formula & space group & system & functional & result & experiment \\
\hline
niobium dioxide & C2/m, no. 12 & uniaxial strain ∥ [001]: -4.5% & DFT-r2SCAN & calculated energy band gap 0.0 eV & unstrained NbO2 (I41/a): band gap = 0.88 eV \\
ordered Ge$_{0.75}$Si$_{0.25}$O$_{2}$ & R$\bar{3}$, no. 148 & under biaxial strain of -2.4% in the (0001) plane & rigid-ion Morse (force field) & strain energy per atom 16.91 meV per atom; ⟨σ$_{∥}$⟩ (tension positive) -13.35 GPa & - \\
Al$_{2}$NP & R3m, no. 160 & under biaxial strain of -1.2% in the (0001) plane & DFT-PBEsol & lowest zone-center optical phonon frequency (negative if imaginary) 146.3 1/cm & - \\
BCT-zinc oxide & - & [001] axis strained by +2%, remaining dimensions unchanged & RPBE & lowest zone-center optical phonon frequency (negative if imaginary) 76.14 1/cm & - \\
CoAg & P-6m2 & spins ferromagnetic & revPBE & ΔH$_{f}$ 0.5 eV/atom & - \\
Ti$_{3}$VO$_{8}$ & C222, no. 21 & uniaxial strain ∥ [100]: -3% & DFT-PBEsol & longest V bond length in the first coordination shell 1.955 angstrom; average strain perpendicular to the loading direction 1.350 % & - \\
HfTiO4 & I41md & - & DFT-PBEsol & calculated energy band gap 2.4 eV & HfTiO4 (orthorhombic, Pbcn): optical gap = 3.42 eV (film, annealed, indirect allowed transition, XPS Hf:Ti 0.38:0.62, optical absorption) \\
In$_{2}$Al$_{4}$N$_{3}$Sb$_{3}$ & P3m1, no. 156 & at p = 6 GPa & rVV10+SOC & mean density of states in a window of roughly ±0.4 eV centred on E$_{F}$ 0.278 states/eV per atom & - \\
CoTi & Pm$\bar{3}$m, no. 221 & - & DFT-PBEsol & ρ$_{calc}$ 7.026 g/cc; average nearest-neighbor distance ⟨d$_{NN}$⟩ 2.540 angstrom; lattice constant a 2.933 angstrom; average distance from the Ti site to its 8 nearest neighbors 2.540 angstrom & a = 3 Å (cP2) \\
LaPd2As2 & I4/mmm & +1% biaxial strain in the (001) plane & PET-OMAD-S (machine-learned potential) & cell volume per atom 19 Å^3/atom & - \\
Al2PSb & P-4m2 & - & DFT (LDA) & cell volume per atom 24 Å^3/atom & - \\
YSc$_{4}$BN$_{6}$ & P4mm, no. 99 & - & MACE-MPA-0 (machine-learned potential) & lowest zone-center optical phonon frequency (negative if imaginary) -541.3 1/cm & - \\